| crystal | symmetry | system | method | remark | result |
|---|---|---|---|---|---|
| bare In0.5Ga0.5As(110) | - | F atom (bonded to As of the surface) of reacted SF6 (split into F3S (with no bond to the surface), F (on In), F (on As) and F (on Ga)), coverage 0.69 per nm² | r2SCAN ΔSCF on r2SCAN+rVV10 geometries | not checked against measurements; the alloy is an ordered stand-in; other products may be lower | core-level F 1s binding-energy shift (relative to F bonded to S in gaseous SF6) -5.58 eV; initial-state part of the F 1s shift (relative to F bonded to S in gaseous SF6) -2.17 eV; final-state (screening) part of the F 1s shift (relative to F bonded to S in gaseous SF6) -3.41 eV |
| fluorine-on-oxygen substitutional defect in InGaZnO4 (amorphous, 3 K/ps cooling) | - | at an O site originally bonded to Ga at 1.89 Å, Ga at 1.89 Å, Ga at 1.92 Å, Fermi level at the conduction band minimum, against ½F2 and ½O2 | HISS | a learned potential made the glass; not checked against measurements; one site in one model; includes a lasting rearrangement of the glass | formation energy (charge +1) -0.91 eV |
| amorphous gallium-zinc oxide (1:2 Ga:Zn) | - | Zn atom (neighbours O at 1.90, 1.96 and 2.09 Å; nearest metal Ga at 2.57 Å; 1.41 Å from the defect) at an O vacancy (charge +1; the missing O was bonded to 2 Ga and 1 Zn; nearest metals Zn at 1.4 Å, Ga at 2.1 Å, Ga at 2.5 Å, Ga at 2.7 Å and Ga at 3.3 Å) | r2SCAN | a learned potential made the glass; this form is never the stable one in HSE06 | net s spin on the atom (in its PAW sphere) 0.024 electrons; net p spin on the atom (in its PAW sphere) 0.033 electrons; net d spin on the atom (in its PAW sphere) 0.033 electrons |
| an α-In2Se3-type monolayer of AlInS2Se (S-Al-Se-In-S from the bottom) | - | the polar form is the one with its fourfold metal below, in a form with sixfold metals and the middle anion centred (AbCaB), on the polar form's lattice | r2SCAN | not checked against measurements | energy relative to the polar form 211.34 meV per 5-atom cell |
| amorphous gallium-zinc oxide (2:1 Ga:Zn) | - | Ga atom (bonded to 4 O at 1.85 to 1.91 Å), defect-free, quenched sample 6 | r2SCAN with semicore states | such values missed their lab check; a learned potential made the glass | quadrupole coupling C_Q of ⁷¹Ga 22.7 MHz |
| Tl-doped InP (F-43m, 6.1×10²⁰ cm⁻³, 3.12% of In sites substituted) | - | periodic array of neutral dopants, at the undoped r2SCAN+rVV10 lattice, no spin-orbit coupling | LAK on r2SCAN geometries | not checked against measurements | shift of the valence band edge on doping (aligned at the host's cores) 0.016 eV; spectral weight kept by the valence band edge 100 %; share of the valence band edge on Tl 1.0 %; shift of the conduction band edge on doping (aligned at the host's cores) -0.068 eV; spectral weight kept by the conduction band edge 95 %; share of the conduction band edge on Tl 5.4 % |
| Sn on Zn's site with added H near the interface of amorphous Al2O3 on ZnO(11-20) | - | 2.3 Å into the ZnO from interface 1 | HSE06 | one site in one model; this method missed its lab check | isotropic Sn-119 hyperfine coupling of the atom with the most spin (charge state +2) -14985.4 MHz |
| m-HfO2 | - | barium–barium defect pair (Ba_Hf–Ba_Hf), charge -1, spin 1/2, about C1 symmetry, nucleus: O with 1 O at 2.01 Å and 3 Hf at 2.07 to 2.28 Å, 2.01 Å from the atom with the most spin | PBEsol on HSE06 geometries | this charge is never the stable one | isotropic ¹⁷O hyperfine coupling a -72.4 MHz; axial ¹⁷O hyperfine coupling b (A∥ = a + 2b) -65.1 MHz; quadrupole coupling eQVzz/h of ¹⁷O -5.84 MHz; net spin on the atom (in its Voronoi cell) 0.416 electrons |
| ordered Ga0.875Al0.125As | F-43m, #216 | iron substituting for gallium (Fe_Ga), an ordered alloy, on the 24g site with 4 As neighbours at a mean 2.46 Å | DD-RSH-CAM | spin-orbit coupling matters here, and is left out; less sure for a partly filled d or f shell; this method missed its lab check | transition level above valence band (0/-1) 0.44 eV; transition level below conduction band (0/-1) 1.27 eV |
| wurtzite GaN | P63mc | B on Ga's site next to Li on Ga's site, net spin 1 μB at charge +1 and 0 μB at charge 0, in a metastable form at charge 0 | HISS | the same atoms are lower as another defect | mass-weighted displacement ΔQ between the charge states (+1/0) 4.47 amu^½ Å; largest displacement of an atom between the charge states (+1/0) 0.45 Å |
| amorphous gallium-zinc oxide (5:1 Ga:Zn) | - | Ga atom (neighbours O at 1.82, 1.83, 1.86 and 1.88 Å; nearest metal Ga at 2.82 Å; 1.96 Å from the defect) at an O vacancy (charge +2; the missing O was bonded to 3 Ga; nearest metals Ga at 2.0 Å, Ga at 2.1 Å, Ga at 2.7 Å, Ga at 2.7 Å and Zn at 3.2 Å) | r2SCAN | not checked against measurements; a learned potential made the glass; without the cell's charged background, about 0.2 eV higher per unit of positive charge; with the core hole its sign may differ | initial-state Ga 1s binding-energy shift (relative to its element's mean in the defect-free film) 0.20 eV; initial-state Ga 1s binding-energy shift (relative to the same atom without the defect) 0.78 eV |
| amorphous indium-zinc oxide (1:2 In:Zn) | - | O atom (bonded to 1 In and 3 Zn; 2.46 Å from the defect) at an O vacancy (charge +2; the missing O was bonded to 4 Zn; nearest metals Zn at 2.0 Å, Zn at 2.4 Å, Zn at 2.8 Å, Zn at 2.8 Å and Zn at 3.1 Å) | LAK on r2SCAN geometries | such values missed their lab check; a learned potential made the glass; includes a lasting rearrangement of the glass; the sign means little, as η is near 1 | quadrupole coupling C_Q of ¹⁷O 4.25 MHz |
| regular C-C bond with added H and OH near the interface of SiO2 on the polar faces of 4H-SiC (model 4) | - | 1.1 Å into the 4H-SiC from interface 1, the Si face, (0001), of 4H-SiC against SiO2 | HISS | one site in one model; the defect moves or rebonds away from this site; a lower structure may be missing; a nearby site is lower; a lower state of another sort isn't counted; not checked against measurements | binding energy (positive if bound) relative to a free H atom and a free OH radical (charge +2 before and after) 5.03 eV; binding energy (positive if bound) relative to a free H atom and a free OH radical (Fermi level at the VBM of 4H-SiC) 5.03 eV |
| InGaZnO4 (R3m) containing 1.4×10²¹ cm⁻³ of Pb_Ga defects (11.1% of Ga sites) | - | crystal with Ga and Zn in separate layers, periodic array of neutral dopants, at the undoped r2SCAN lattice, no spin-orbit coupling | TASK on r2SCAN geometries | not checked against measurements | calculated mean energy of the majority-spin impurity band in the gap (above the valence band edge) 1.53 eV; calculated bottom of the majority-spin impurity band in the gap (above the valence band edge) 1.22 eV; calculated top of the majority-spin impurity band in the gap (above the valence band edge) 1.60 eV; filling of the majority-spin impurity band in the gap 100 %; share on Pb of the majority-spin impurity band in the gap 35 %; share on Pb's neighbors of the majority-spin impurity band in the gap 50 % |
| monoclinic Ga2O3 | - | lithium–carbon defect pair (Li_Ga–C_O), charge +2, at a 6-fold site of Ga, 3-fold site of O and a 4-fold site of O, C1 symmetry, local vibrational mode: the 3rd highest of 3 | r2SCAN | the structure may be metastable in r2SCAN; may lie within the host's longitudinal optical band | share of the mode's kinetic energy (on an O 1.28 Å from the defect's C) 0.46; share of the mode's kinetic energy (on an O 1.30 Å from the defect's C) 0.28; share of the mode's kinetic energy (on the defect's C) 0.15 |
| ordered Ga0.5Al0.5Sb | P-4m2, #115 | lead substituting for gallium (Pb_Ga), an ordered alloy | r2SCAN+rVV10 | - | unpaired electrons (charge +1) 0.0; unpaired electrons (charge 0) 1; local moment on the Pb atom (charge 0, in its PAW sphere) 0.07 μB |
| polar orthorhombic (Pca21) Hf0.5Zr0.5O2 with Y on 12.5% of the cation sites and Mo on 6.25% of the cation sites | - | stress-free, one quasi-random Hf13Zr13Y4Mo2O64 cell | r2SCAN | - | mean static permittivity (at fixed strain) 25.7; static permittivity along the long axis a (at fixed strain) 20.5; static permittivity along b (at fixed strain) 28.5; static permittivity along the polar axis c (at fixed strain) 28.1 |
| β-Si3N4 | P63/m | Ge on Si's site next to a vacancy of N, in its lowest form at each charge | HSE06 | the supercell may bias an open shell's anisotropy; not checked against measurements | change in formation energy at a hydrostatic volume change of -1.5% (charge 0) 20 meV; change in formation energy at a hydrostatic volume change of +1.5% (charge 0) -33 meV; change in formation energy at -2% biaxial strain in the (001) plane (charge 0) -12 meV; change in formation energy at -1% strain under uniaxial stress along [100] in the most favourable orientation (charge 0) -77 meV; change in formation energy at +1% strain under uniaxial stress along [100] in the most favourable orientation (charge 0) -126 meV |
| hydroxylated hexagonal La2O3(0001) with a surface OH concentration of 10.0 × 10¹⁴ cm⁻² | - | reaction O-H* + AlEt3 → O-AlEt2* + C2H6 (first ligand exchange), 1.20 nm² cell | rev-vdW-DF2//r2SCAN+rVV10 | not checked against measurements | adsorption energy before reaction (negative if bound) -2.11 eV; reaction energy (from the separated reactants to the separated products) -3.17 eV; reaction energy (from the separated reactants to the separated products, at the best site found) -3.24 eV; reaction energy (from the separated reactants to the adsorbed products, before desorption) -3.44 eV; desorption energy of the gaseous product 0.26 eV |
| gas-phase oxidative addition Rh(MeCp) + PH3 → RhH(MeCp)(PH2) | - | - | r2SCAN-D4//ωB97X-D3(BJ) | the same calculation in ωB97M-V missed its lab check on activation energies | transition-state enthalpy at 298 K (relative to the separated reactants, triplet path, step 2 of 2) -171.3 kJ/mol |
| LaAlO3 with an amorphous structure | - | reaction Al-O + H2O → Al-OH + H-O of one molecule with one Al-O bond, at one 1.78 Å bond picked as typical, with the attacked Al bonded to 4 O, and the leaving O to 2 Al and 1 La at angles of 114° and 122° to the bond | r2SCAN+rVV10 | not checked against measurements; a learned potential made the glass; other bonds change too; the search is unsure in glasses with a metal | energy of the molecule beside the bond before it reacts (relative to the free gas and the empty glass) -0.48 eV |
| amorphous In-Ga-Zn oxide (In:Ga:Zn = 2:3:1) | - | O atom (bonded to 3 Ga; 2.81 Å from the defect) at an O vacancy holding one H (charge +1; as H on metal; the missing O was bonded to 2 In and 2 Ga; nearest metals Ga at 1.9 Å, Ga at 2.2 Å, In at 2.4 Å, In at 2.4 Å and Zn at 3.5 Å) | HSE06 on r2SCAN geometries | such values missed their lab check; a learned potential made the glass; the sign means little, as η is near 1 | quadrupole coupling C_Q of ¹⁷O 4.65 MHz |
| ZnO | - | sulfur–copper defect pair (S_O–Cu_Zn), charge +2, spin 1/2, about C1 symmetry, nucleus: Zn with 4 O at 1.91 to 2.03 Å and 1 Cu at 2.59 Å, 2.59 Å from the atom with the most spin | DD-PBE0 on HSE06 geometries | the sign means little, as η is near 1 | quadrupole coupling eQVzz/h of ⁶⁷Zn 15.8 MHz |
| zincblende Si0.5Ge0.5 | - | phosphorus–phosphorus defect pair (P_Si–P_Ge), an ordered alloy, charge +1, spin 1/2, about C3v symmetry, nucleus: Si with 4 Ge at 2.40 Å, 7.95 Å from the atom with the most spin, mean of 3 alike | HSE06 | - | net spin on the atom (in its Voronoi cell) 0.014 electrons; net s spin on the atom (in its PAW sphere) 0.002 electrons; net p spin on the atom (in its PAW sphere) 0.004 electrons |